r2SCAN+rVV10 run on LaIn4SnS8 in R3m, no. 160 finished: main component Vzz of the EFG tensor at La = -12.8 ×10²¹ V/m², asymmetry parameter of the electric field gradient at La = 0.00, magnitude of the La quadrupole coupling constant = 63.7 MHz, La NQR frequency ν_NQR (highest line) = 13.7 MHz, main component Vzz of the EFG tensor at Sn = -5.28 ×10²¹ V/m², asymmetry parameter of the electric field gradient at Sn = 0.00
r2SCAN+U run on CsRbFeF6 in I-4m2, no. 119 finished: main component Vzz of the EFG tensor at Cs = -0.144 ×10²¹ V/m², asymmetry parameter of the electric field gradient at Cs = 0.00, magnitude of the Cs quadrupole coupling constant = 0.012 MHz, Cs NQR frequency ν_NQR (highest line) = 0.003 MHz, main component Vzz of the EFG tensor at Rb = -0.24 ×10²¹ V/m², asymmetry parameter of the electric field gradient at Rb = 0.00
r2SCAN run on La2RhIn in Pnma, no. 62 finished: main component Vzz of the EFG tensor at In = 7.21 ×10²¹ V/m², asymmetry parameter of the electric field gradient at In = 0.32, magnitude of the In quadrupole coupling constant = 135 MHz, In NQR frequency ν_NQR (highest line) = 22.3 MHz
r2SCAN run on TiVCu4Zn2 in P4/mmm finished: main component Vzz of the EFG tensor at Ti = -0.50 ×10²¹ V/m², asymmetry parameter of the electric field gradient at Ti = 0.15, magnitude of the Ti quadrupole coupling constant = 3.00 MHz, Ti NQR frequency ν_NQR (highest line) = 0.641 MHz, main component Vzz of the EFG tensor at V = 1.42 ×10²¹ V/m², asymmetry parameter of the electric field gradient at V = 0.54
r2SCAN+rVV10 run on Ge2As2Se5 in P-3m1, no. 164 finished: main component Vzz of the EFG tensor at Ge = 0.122 ×10²¹ V/m², asymmetry parameter of the electric field gradient at Ge = 0.00, magnitude of the Ge quadrupole coupling constant = 0.577 MHz, Ge NQR frequency ν_NQR (highest line) = 0.096 MHz, main component Vzz of the EFG tensor at As = -1.57 ×10²¹ V/m², asymmetry parameter of the electric field gradient at As = 0.00
r2SCAN run on FePd3Zn2 in P4/mmm, no. 123 finished: main component Vzz of the EFG tensor at Fe = 3.45 ×10²¹ V/m², asymmetry parameter of the electric field gradient at Fe = 0.00, main component Vzz of the EFG tensor at Zn = -1.78 ×10²¹ V/m², asymmetry parameter of the electric field gradient at Zn = 0.00, magnitude of the Zn quadrupole coupling constant = 5.26 MHz, Zn NQR frequency ν_NQR (highest line) = 1.58 MHz
r2SCAN run on V4CrCo in P4/mmm, no. 123 finished: main component Vzz of the EFG tensor at Cr = 0.63 ×10²¹ V/m², asymmetry parameter of the electric field gradient at Cr = 0.00, magnitude of the Cr quadrupole coupling constant = 2.29 MHz, Cr NQR frequency ν_NQR (highest line) = 1.15 MHz, main component Vzz of the EFG tensor at Co = -3.02 ×10²¹ V/m², asymmetry parameter of the electric field gradient at Co = 0.00
r2SCAN run on NiRh3Zn2 in Cmmm, no. 65 finished: main component Vzz of the EFG tensor at Ni = 0.93 ×10²¹ V/m², asymmetry parameter of the electric field gradient at Ni = 0.05, magnitude of the Ni quadrupole coupling constant = 3.65 MHz, Ni NQR frequency ν_NQR (highest line) = 1.82 MHz
r2SCAN run on ScFeCoB2 in I-4m2, no. 119 finished: main component Vzz of the EFG tensor at Sc = -2.46 ×10²¹ V/m², asymmetry parameter of the electric field gradient at Sc = 0.00, magnitude of the Sc quadrupole coupling constant = 13.1 MHz, Sc NQR frequency ν_NQR (highest line) = 2.81 MHz, main component Vzz of the EFG tensor at Fe = -0.99 ×10²¹ V/m², asymmetry parameter of the electric field gradient at Fe = 0.00
r2SCAN run on Sr2ZnGe2Si in P6_3/mmc, no. 194 finished: main component Vzz of the EFG tensor at Sr = 0.77 ×10²¹ V/m², asymmetry parameter of the electric field gradient at Sr = 0.00, magnitude of the Sr quadrupole coupling constant = 5.72 MHz, Sr NQR frequency ν_NQR (highest line) = 0.953 MHz, main component Vzz of the EFG tensor at Zn = 12.4 ×10²¹ V/m², asymmetry parameter of the electric field gradient at Zn = 0.00
r2SCAN run on Y2NiAl4Ge2 in I4/mmm, no. 139 finished: main component Vzz of the EFG tensor at Y = 2.16 ×10²¹ V/m², asymmetry parameter of the electric field gradient at Y = 0.00, main component Vzz of the EFG tensor at Ni = 2.09 ×10²¹ V/m², asymmetry parameter of the electric field gradient at Ni = 0.00, magnitude of the Ni quadrupole coupling constant = 8.18 MHz, Ni NQR frequency ν_NQR (highest line) = 4.09 MHz
r2SCAN run on WMn4Ru in F-43m, no. 216 finished: main component Vzz of the EFG tensor at Ru = -1.45 ×10²¹ V/m², asymmetry parameter of the electric field gradient at Ru = 0.00, magnitude of the Ru quadrupole coupling constant = 16.2 MHz, Ru NQR frequency ν_NQR (highest line) = 4.85 MHz
r2SCAN run on NiPtSn2 in P-3m1, no. 164 finished: main component Vzz of the EFG tensor at Ni = -2.88 ×10²¹ V/m², asymmetry parameter of the electric field gradient at Ni = 0.00, magnitude of the Ni quadrupole coupling constant = 11.3 MHz, Ni NQR frequency ν_NQR (highest line) = 5.64 MHz, main component Vzz of the EFG tensor at Sn = 7.83 ×10²¹ V/m², asymmetry parameter of the electric field gradient at Sn = 0.00
r2SCAN run on Tl2HfF6 in P-3m1 finished: main component Vzz of the EFG tensor at Tl = -2.18 ×10²¹ V/m², asymmetry parameter of the electric field gradient at Tl = 0.00, main component Vzz of the EFG tensor at Hf = 6.75 ×10²¹ V/m², asymmetry parameter of the electric field gradient at Hf = 0.00, magnitude of the Hf quadrupole coupling constant = 550 MHz, Hf NQR frequency ν_NQR (highest line) = 118 MHz
r2SCAN+rVV10 run on TeClF3 in P41 finished: main component Vzz of the EFG tensor at Te = -42.5 ×10²¹ V/m², asymmetry parameter of the electric field gradient at Te = 0.17, main component Vzz of the EFG tensor at Cl = 26.3 ×10²¹ V/m², asymmetry parameter of the electric field gradient at Cl = 0.07, magnitude of the Cl quadrupole coupling constant = 52.0 MHz, Cl NQR frequency ν_NQR (highest line) = 26.0 MHz
r2SCAN run on CuGeSbO5 in C2/c, no. 15 finished: main component Vzz of the EFG tensor at Cu = 7.10 ×10²¹ V/m², asymmetry parameter of the electric field gradient at Cu = 0.72, magnitude of the Cu quadrupole coupling constant = 37.7 MHz, Cu NQR frequency ν_NQR (highest line) = 20.5 MHz, main component Vzz of the EFG tensor at Ge = 4.85 ×10²¹ V/m², asymmetry parameter of the electric field gradient at Ge = 0.06
r2SCAN+U run on Ba2NiTe3O12 in R-3m, no. 166 finished: main component Vzz of the EFG tensor at Ba = 1.94 ×10²¹ V/m², asymmetry parameter of the electric field gradient at Ba = 0.00, magnitude of the Ba quadrupole coupling constant = 11.1 MHz, Ba NQR frequency ν_NQR (highest line) = 5.54 MHz, main component Vzz of the EFG tensor at Ni = 1.11 ×10²¹ V/m², asymmetry parameter of the electric field gradient at Ni = 0.01
r2SCAN run on KNaYF5 in C2/c, no. 15 finished: main component Vzz of the EFG tensor at K = 2.75 ×10²¹ V/m², asymmetry parameter of the electric field gradient at K = 0.62, magnitude of the K quadrupole coupling constant = 4.01 MHz, K NQR frequency ν_NQR (highest line) = 2.13 MHz, main component Vzz of the EFG tensor at Na = 0.96 ×10²¹ V/m², asymmetry parameter of the electric field gradient at Na = 0.58
r2SCAN run on SrTi2Sb2O in P4/mmm, no. 123 finished: main component Vzz of the EFG tensor at O = -1.54 ×10²¹ V/m², asymmetry parameter of the electric field gradient at O = 0.10, magnitude of the O quadrupole coupling constant = 0.954 MHz, O NQR frequency ν_NQR (highest line) = 0.286 MHz
r2SCAN run on Sc2Pt9Sb in P4/mmm finished: main component Vzz of the EFG tensor at Sc = 0.01 ×10²¹ V/m², main component Vzz of the EFG tensor at Sb = 4.07 ×10²¹ V/m², asymmetry parameter of the electric field gradient at Sb = 0.00, magnitude of the Sb quadrupole coupling constant = 53.4 MHz, Sb NQR frequency ν_NQR (highest line) = 16.0 MHz
r2SCAN run on Rh2SnSb in Pmc2_1, no. 26 finished: main component Vzz of the EFG tensor at Sn = 9.97 ×10²¹ V/m², asymmetry parameter of the electric field gradient at Sn = 0.76, main component Vzz of the EFG tensor at Sb = -9.75 ×10²¹ V/m², asymmetry parameter of the electric field gradient at Sb = 0.90, magnitude of the Sb quadrupole coupling constant = 128 MHz, Sb NQR frequency ν_NQR (highest line) = 34.4 MHz
r2SCAN+U run on CoFeO(PO4) in Pnma finished: main component Vzz of the EFG tensor at Co = -9.48 ×10²¹ V/m², asymmetry parameter of the electric field gradient at Co = 0.28, magnitude of the Co quadrupole coupling constant = 96.3 MHz, Co NQR frequency ν_NQR (highest line) = 20.5 MHz, main component Vzz of the EFG tensor at Fe = -7.99 ×10²¹ V/m², asymmetry parameter of the electric field gradient at Fe = 0.18
r2SCAN run on ScZr2NiCu2In3 in Amm2, no. 38 finished: main component Vzz of the EFG tensor at Cu = -1.51 ×10²¹ V/m², asymmetry parameter of the electric field gradient at Cu = 0.36, magnitude of the Cu quadrupole coupling constant = 8.02 MHz, Cu NQR frequency ν_NQR (highest line) = 4.10 MHz
r2SCAN run on weberite-type Nd3NbO7 in Pnma, no. 62 finished: main component Vzz of the EFG tensor at Nb = 6.29 ×10²¹ V/m², asymmetry parameter of the electric field gradient at Nb = 0.59, magnitude of the Nb quadrupole coupling constant = 48.6 MHz, Nb NQR frequency ν_NQR (highest line) = 7.88 MHz